Calculated properties

1. K3F2Br in Immm, no. 71, Se on the Br site, 1 out of 5: r²SCAN+D4 total magnetic moment per cell 1 Bohr magnetons, largest on-site spin moment 0.816 Bohr magnetons
2. InSiS3 in P-31m, no. 162, Sb on the Si site, 1 out of 6: r²SCAN+D3(BJ) total magnetic moment per cell 0.991 Bohr magnetons, largest on-site spin moment 0.150 Bohr magnetons
3. MgZn2WO6 in R3, no. 146, Al on the Zn site (3-fold site), 1 out of 8: r2SCAN total magnetic moment per cell 1 Bohr magnetons, largest on-site spin moment 0.173 Bohr magnetons
4. Hf2ZrFe4Ge4 in C2/m, no. 12, neutral Zr-on-Hf antisite defect, 33-site supercell: r²SCAN+rVV10 total magnetic moment per cell 25.99 Bohr magnetons, largest on-site spin moment 2.629 Bohr magnetons
5. CsKIn2I4 in P2/m, no. 10, neutral vacant I site (next to 1 Cs, 3 In and 2 K), 32-site supercell: r2SCAN total magnetic moment per cell 1 Bohr magnetons, largest on-site spin moment 0.157 Bohr magnetons
6. L12 Pd3Sn, Cr on the Sn site, 1 out of 8: MS1 total magnetic moment per cell 3.924 Bohr magnetons, largest on-site spin moment 3.347 Bohr magnetons
7. RbSb in P21/c, no. 14, S on the Sb site (8-fold site), 1 out of 16: r2SCAN total magnetic moment per cell 1 Bohr magnetons, largest on-site spin moment 0.263 Bohr magnetons
8. Cd2ZnSeTe2 in P3m1, no. 156, Cl on the Se site (next to 3 Cd and 1 Zn), 1 out of 6: r²SCAN+D3(BJ)-ATM (remark: doubtful: the moment doesn't fit the electron count, so bands are partly filled on this k-mesh) total magnetic moment per cell 0.555 Bohr magnetons, largest on-site spin moment 0.024 Bohr magnetons